- niobium trialuminide in No. 139, 0.2 at.% excess Nb, D022 structure: r²SCAN + transition-state theory with r²SCAN vibrations (remark: this method missed its lab check on diffusion in compounds; leaves out a mechanism that could be faster; uses lower magnetic states in which it wasn't relaxed; a lower path may exist) Arrhenius activation energy at 300 °C of the net-transport (not tracer) diffusivity of Nb (in the basal plane) 2.71 eV, log10 of the net-transport (not tracer) diffusivity of Nb in cm²/s at 100 °C (in the basal plane) -40.7, log10 of the net-transport (not tracer) diffusivity of Nb in cm²/s at 300 °C (in the basal plane) -28.0, log10 of the net-transport (not tracer) diffusivity of Nb in cm²/s at 400 °C (in the basal plane) -24.4, prefactor of the net-transport (not tracer) diffusivity of Nb (in the basal plane) 7e-05 cm²/s, activation volume of the net-transport (not tracer) diffusivity of Nb (in the basal plane) 0.81 atomic volumes